Calculated properties

bare β-Ga2O3(010), surface Ga atom (bonded to 5 O; 1.8 Å below the adsorbate-free surface's top heavy atom) beside reacted WF6 (split into F5W (on Ga and O) and F (on Ga)), coverage 0.73 per nm² by HSE06 ΔSCF on r2SCAN+rVV10 geometries (remark: its lab check passed, but had no case like this; the surface is metastable, as it has a lower form; other products may be lower) => Ga 2p3/2 relative binding energy (substrate line set to zero) 0.42 eV
bare (110) face of GaAs, surface Ga atom (bonded to 3 As, and to N of the adsorbate; 0.2 Å below the adsorbate-free surface's top heavy atom) beside intact adsorbed SiMe3(NHSiMe3), surface coverage 0.74 nm⁻² by r2SCAN ΔSCF on r2SCAN+rVV10 geometries (remark: its lab check passed, but had no case like this) => Ga 2p3/2 relative binding energy (substrate line set to zero) 0.19 eV, initial-state contribution to the Ga 2p3/2 core-level shift relative to the substrate peak -0.09 eV, screening component of the substrate-referenced gallium 2p3/2 binding-energy shift 0.28 eV
α-cristobalite SiO2(101) with 4.9 Q³ silanols/nm², Ga atom (in C2H7GaN; bonded to N and C, and to 2 O of the surface) of the adsorbed product of the step O-GaEt2* + NH3 → O-GaEt(NH2)* + C2H6 (earlier: GaEt3 binds at O-H and loses Et as C2H6), surface coverage 0.61 nm⁻² by HSE06 ΔSCF on r2SCAN+rVV10 geometries (remark: not checked against measurements; the product may have lower forms) => ΔBE Ga 2p3/2 vs. isolated GaEt3 molecule (Ga bonded to 3 C) 0.83 eV
bare GaN(10-10), surface Ga atom (bonded to 3 N, and to O of the adsorbate; 0.1 Å below the adsorbate-free surface's top heavy atom) beside intact adsorbed H2O2, coverage 1.01 per nm² by PBEsol ΔSCF on r2SCAN+rVV10 geometries (remark: its lab check passed, but had no case like this; at best metastable, as a reacted form is lower) => Ga 2p3/2 relative binding energy (substrate line set to zero) 0.44 eV
clean m-ZrO2(-111), Ga atom (bonded to 3 C, and to O of the surface) of intact adsorbed GaEt3, surface coverage 0.75 nm⁻² by r2SCAN ΔSCF on r2SCAN+rVV10 geometries (remark: not checked against measurements) => ΔBE Ga 2p3/2 vs. isolated GaEt3 molecule (Ga bonded to 3 C) -1.85 eV, initial-state part of the Ga 2p3/2 shift (relative to Ga bonded to 3 C in gaseous GaEt3) -0.64 eV, final-state (screening) part of the Ga 2p3/2 shift (relative to Ga bonded to 3 C in gaseous GaEt3) -1.21 eV
clean (100) surface of germanium with p(2×2) ordering of buckled dimers, Ga atom (bonded to 3 C, and to Ge of the surface) of intact adsorbed GaEt3, surface coverage 0.78 nm⁻² by HSE06 ΔSCF on r2SCAN+rVV10 geometries (remark: not checked against measurements; at best metastable, as a reacted form is lower) => ΔBE Ga 2p3/2 vs. isolated GaEt3 molecule (Ga bonded to 3 C) -2.36 eV